DFT results

1. β-Ga₂O₃ (space group C2/m), carbon dopant on an oxygen site adjacent to a fluorine dopant on an oxygen site, charge 0, spin 1/2, on the O site with 3 Ga at a mean 1.91 Å and the O site with 3 Ga at a mean 1.87 Å, about C1 symmetry, nucleus: Ga with 1 C at 1.87 Å and 3 O at 1.87 to 1.90 Å, 1.87 Å from the atom with the most spin: r2SCAN on HSE06 geometries (remark: this charge is never the stable one; the isotropic part lacks core polarization; in a test radical the isotropic part was over 25% off the all-electron value) isotropic hyperfine parameter a(⁶⁹Ga) -198 MHz, b(⁶⁹Ga) (axial hf term, A∥ = a + 2b) 7.08 MHz
2. InGaZnO4 (space group P2/m), Ga on Zn's site next to N on O's site, Ga and Zn ordered in rows, charge +1, spin 1/2, on the O site with 2 Ga and 2 Zn at a mean 2.03 Å, about Cs symmetry, nucleus: Ga with 3 O at 1.86 to 1.91 Å and 1 N at 1.93 Å, part of the defect, 1.93 Å from the atom with the most spin: PBEsol on HSE06 geometries (remark: the isotropic part lacks core polarization) isotropic hyperfine parameter a(⁶⁹Ga) -110 MHz, b(⁶⁹Ga) (axial hf term, A∥ = a + 2b) 1.55 MHz
3. GaN, zinc dopant on a gallium site, charge 0, spin 1/2, about Cs symmetry, nucleus: Ga with 4 N at 1.92 to 1.96 Å, 3.28 Å from the atom with the most spin: PBEsol on HSE06 geometries (remark: the isotropic part lacks core polarization) isotropic hyperfine parameter a(⁶⁹Ga) -12.2 MHz, b(⁶⁹Ga) (axial hf term, A∥ = a + 2b) 1.68 MHz
4. zinc-blende GaP (space group F-43m), vacancy of Ga, charge 0, spin 3/2, about Td symmetry, nucleus: Ga with 4 P at 2.36 Å, 7.16 Å from the atom with the most spin, mean of 4 alike: PBEsol on HSE06 geometries (remark: the isotropic part lacks core polarization) isotropic hyperfine parameter a(⁶⁹Ga) -1.07 MHz, b(⁶⁹Ga) (axial hf term, A∥ = a + 2b) 0.04 MHz